Computed values

We ran r²SCAN+rVV10 on a surface Ti atom (bonded to 5 O, and to O of the adsorbate; 2.6 Å below the adsorbate-free surface's top heavy atom) beside intact adsorbed MeOH on chlorinated rutile TiO2(110), with 2.6 terminal Cl and 2.6 bridging Cl per nm² (coverage 0.87 per nm²) and found that its shortest Ti–O bond length is 1.91 Å, its longest Ti–O bond is 1.98 Å and its titanium–oxygen bond distance to the adsorbate is 2.07 Å.